First-principles data

Within r2SCAN, substitutional S on Si sites at the (131) twin boundary in C54 TiSi2 (1.37 solute atoms per nm², axes named a < b < c) is found to have a smallest distance between an sulfur atom and any titanium atom of 2.46 Å, a smallest distance between an sulfur atom and any silicon atom of 2.68 Å, a Bader charge of the S solute of -1.25 e and a GB expansion along the plane normal, referenced to the clean GB of 0.04 Å.